| Formula | System | Functional | Result |
|---|---|---|---|
| the first transition state in the aqueous cleavage of the Sc-N bond of ScF2(H2O)-NHSc(OH)2(H2O) (a cluster model of ScN) by HCl | 3 further explicit waters, etchant at 1 mol/L, its parts already together, a path on which the metal first binds the new group; at this point: Sc-Cl forms | ωB97M-V/SMD//B3LYP-D4 | Sc-N Wiberg bond order (bond to the leaving group) 0.44; central Sc atomic charge (IAO) 1.43 e; IAO atomic charge on the departing N atom -1.03 e; Wiberg bond order (WBO) of the forming scandium–chlorine bond 0.19 |
| TS1 structure for attack of HF on Sc(OH)F(H₂O)-NHSc(OH)₂(H₂O) (a molecular model of ScN) leading to Sc–N cleavage in water | 3 further explicit waters, etchant at 1 mol/L, a path on which the metal first binds the new group; at this point: Sc-F forms | ωB97M-V/SMD//B3LYP-D4 | Sc-N Wiberg bond order (bond to the leaving group) 0.43; central Sc atomic charge (IAO) 1.41 e; IAO atomic charge on the departing N atom -1.02 e; Wiberg bond order (WBO) of the forming scandium–fluorine bond 0.11 |